Formula	Space group	Case	Method	Remark	Bulk elastic modulus [GPa]	experimental value
TiAlN2	P4/mmm	-	PBEsol	-	274	-
InC	Fm-3m	on the lattice of InN	r²SCAN	-	206	-
K2InGaSe4	I-42m	-	PBEsol	-	25	-
cubic lead zirconate	-	starting symmetry: Pmmm	PBE	-	156	PbZrO3 (Pbam): bulk modulus 102 GPa
ordered HgSe₀.₇₅Te₀.₂₅	Pmm2, no. 25	-	PET-MAD-S 1.6 (machine-learned potential)	-	43	-
PdCo₃	R-3m, no. 166	-	MACE-MPA-0 (machine-learned potential)	-	188	-
cubic strontium hafnate	-	-	PBE	-	163	-
In₃BP₄	R3m, no. 160	-	PET-OMAD-S (machine-learned potential)	-	73	-
Pd₂Pb₃	P-3m1, no. 164	-	PET-MAD-S 1.6 (machine-learned potential)	-	67	-
HfMoC2	P4/mmm	-	PBEsol	-	302	-
NbW	Cmmm, no. 65	-	PBE	-	241	-
rutile hafnium oxide	-	-	optB88-vdW	-	216	HfO2 (PbCl2 type, Pnma): bulk modulus 340 GPa
In3AlO6	R3	-	MACE-MPA-0 (machine-learned potential)	-	165	-
Mn₂FeCo	Pmm2, no. 25	-	PBE	doubtful	291	-
NbPtSe₄	P2/m, no. 10	-	GFN1-xTB (tight binding)	-	67	-
InGaSSe	P-6m2, no. 187	-	PET-MAD-S 1.6+D3(BJ) (machine-learned potential)	-	32	-
cubic antiperovskite Ca₃SnO	-	-	MACE-MPA-0 (machine-learned potential)	-	61	-
BaSnO₃ (barium stannate)	Pm-3m, no. 221	constrained to the BaFeO₃ lattice	PBEsol	-	328	unstrained BaSnO3 (cubic, Pm-3m): bulk modulus 146 GPa (ceramic)
ScYN₂	P3m1, no. 156	-	PBEsol	-	141	-
Cd₃MnO₄	Pm-3m, no. 221	-	MACE-MPA-0 (machine-learned potential)	-	132	-
Fe2Co5Ni3	P3m1	-	SevenNet-0 (machine-learned potential)	-	173	-
Sr₂HfGeO₆	Fm-3m, no. 225	-	MACE-MPA-0 (machine-learned potential)	-	165	-
InAl5P6	P3m1	-	MACE-MPA-0+D3(BJ) (machine-learned potential)	-	90	-
In₂GaAsSb₂	P3m1, no. 156	-	PET-OMat-S (machine-learned potential)	-	41	-